DFT results

According to HSE06 hybrid DFT, the complex formed by an In substitutional and an Au substitutional in c-Si (charge 0, spin 1, about C3v symmetry, nucleus: Si with 4 Si at 2.35 to 2.36 Å, 5.93 Å from the atom with the most spin, mean of 6 alike) (remark: the ground state is unsure; the isotropic part lacks core polarization) has an isotropic ²⁹Si hyperfine coupling a of -8.17 MHz and an axial ²⁹Si hyperfine coupling b (A∥ = a + 2b) of -2.09 MHz. According to DD-PBE0 on HSE06 geometries, Si-site Ir in 4H-SiC (4H polytype, charge -2, spin 3/2, on the hexagonal site of Si, about C3v symmetry, nucleus: Si with 4 C at 1.83 to 1.90 Å, 3.09 Å from the atom with the most spin, mean of 3 alike) (remark: the isotropic part lacks core polarization) has an isotropic ²⁹Si hyperfine coupling a of -9.22 MHz and an axial ²⁹Si hyperfine coupling b (A∥ = a + 2b) of -0.37 MHz. According to PBEsol on HSE06 geometries, the complex formed by Si-site Zr and Si-site C in low quartz (SiO2) (charge +1, spin 1/2, about C1 symmetry, nucleus: Si with 4 O at 1.60 to 1.63 Å, 3.4 Å from the atom with the most spin) (remark: the isotropic part lacks core polarization) has an isotropic ²⁹Si hyperfine coupling a of 1.91 MHz and an axial ²⁹Si hyperfine coupling b (A∥ = a + 2b) of -0.57 MHz. According to PBEsol on HSE06 geometries, Hf on Si's site next to a vacancy of N in β-Si3N4 (P63/m) (charge -2, spin 1/2, on the N site with 3 Si at a mean 1.74 Å, about Cs symmetry, nucleus: Si with 4 N at 1.68 to 1.76 Å, 3.06 Å from the atom with the most spin) (remark: the isotropic part lacks core polarization) has an isotropic ²⁹Si hyperfine coupling a of -9.22 MHz and an axial ²⁹Si hyperfine coupling b (A∥ = a + 2b) of -3.23 MHz.